r²SCAN+rVV10 predicts that the (11-20) face of CrRu3 [P-6m2] (8.0 Å film) has a workfunction of 4.46 eV.
r²SCAN predicts that the (0001) face of rhombohedral NdOF [R-3m] (6.5 Å film) has a net magnetization of 1.00 μ_B/atom.
r²SCAN gives CdGaNO [Pca21] an orientationally averaged effective hole mass (harmonic average) of 0.408 m_e.
HSE gives ordered Sr0.5Ca0.5Ga [Amm2] a N(E) within ~0.2 eV of EF of 0.389 states/eV per atom and a mean carrier speed at the Fermi energy of 6.250 10⁵ m/s.
HSE12s predicts that Y15ScSi16 [Fmm2] has a N(E) within ~0.4 eV of EF of 0.433 states/eV per atom.
Stillinger-Weber (force field) gives Cd4ZnS4Se [R3m] a polycrystalline shear modulus in the Voigt-Reuss-Hill approximation of 40.23 GPa, an E_Hill of 99.78 GPa, an elastic stiffness c11 of 120.9 GPa, an elastic stiffness c12 of 36.92 GPa, an elastic stiffness c13 of 33.73 GPa and an elastic stiffness c33 of 125.1 GPa.
r²SCAN+SOC gives a neutral indium-site vacancy in BaAuIn2Ge [I4mm] (25-atom cell) a N(E) within ~0.4 eV of EF of 0.325 states/eV per atom.
r²SCAN+D3(BJ) predicts that a neutral tin-site vacancy (site 5 of 5) in Mg3Sn5O8 [Pm] (32-atom cell) has a mean outward displacement of first-shell atoms from the defect site of 0.207 Å and a largest displacement magnitude among host-lattice atoms of 0.711 Å.
rev-vdW-DF2 predicts that Zr2TiPtS8 [P2/m] has a median of the optical transition energies of 2.472 eV.
r²SCAN gives a cesium-on-sodium substitution in NaMgLaTeO6 [P21/m] (1 in 4) an energy of substitution of 1.19 eV.
DFT-LDA predicts that a nanosheet of WReS4 has an E_vac − E_VBM of 5.93 eV.
r²SCAN predicts that the (100) face of SrCd2Ge2 [I4/mmm] (4.5 Å film) has a γ_surf of 0.72 J/m^2.
DFT-LDA predicts that a neutral chlorine-site vacancy in elpasolite Cs2NaBiCl6 (30-atom cell, from the pure elements) (remark: doubtful: it includes the strain energy of another functional's geometry) has an E_f of 3.18 eV.
r²SCAN predicts that KNa4I5 [Immm] has an orientationally averaged effective hole mass (harmonic average) of 0.906 m_e.
vdW-DF-cx gives MgP2 [Pna21] an average electron effective mass of 0.48 m_e.
PBEsol+D3(BJ) predicts that an aluminum-on-gallium substitution (site 1 of 2) in ordered In0.5Ga0.5Se [R3m] (1 in 8) (remark: doubtful: it includes the strain energy of another functional's geometry) has an energy of substitution of -0.20 eV.
HSE gives Ir3S8 [R-3] a N(E) within ~0.4 eV of EF of 0.177 states/eV per atom.
GGA-PBEsol predicts that ordered BaS0.25Se0.75 [R-3m] has an elastic stiffness c13 of 31.00 GPa, an elastic stiffness c33 of 63.04 GPa, an elastic stiffness c44 of 32.43 GPa, a Poisson's ratio (Voigt–Reuss–Hill average) of 0.263, a longitudinal sound velocity vl (polycrystalline) of 3.837 km s⁻¹ and an aggregate shear-wave velocity VS of 2.176 km s⁻¹.
DFT-LDA predicts that MoIr2 [Cmcm] has a N(E) within ~0.2 eV of EF of 0.655 states/eV per atom.
HSE gives the (10-10) face of Sr2Ni3 [P-3m1] (14.0 Å film) a workfunction of 2.82 eV.
TASK gives Mg2CoAs2O8 [P-1] a maximum local spin moment of 2.708 μB.
HSE gives the (100) face of ordered Ba0.5Ca0.5 [P4/nmm] (7.0 Å film) (remark: doubtful: it includes the strain energy of another functional's geometry) a γ_surf of 0.38 J/m^2.
SOGGA gives Sc4HfNi5 [P4/mmm] a N(E) within ~0.2 eV of EF of 0.753 states/eV per atom.
PET-OMAD-S (machine-learned potential) gives PdPt5B4 [C2] a B0 of 247 GPa.